Simulation summary

Crystal  Symmetry  System  Method  Remark  Total spin population on the Hf atoms [electrons]  Total spin population on the La atoms [electrons]  Total spin population on the Mg atoms [electrons]  Total spin population on the O atoms [electrons]  Total spin population on the Zr atoms [electrons]
ordered Hf0.5Zr0.5O2  Pc, No. 7  La_Hf–Mg_Hf center, polar orthorhombic phase, alternating Hf/Zr (001) layers, charge state 0, S = 1/2, approximately C1 symmetry  DD-PBE0 on HSE06 geometries  a lower, rearranged state exists  -0.01  0.00  0.00  1.03  -0.02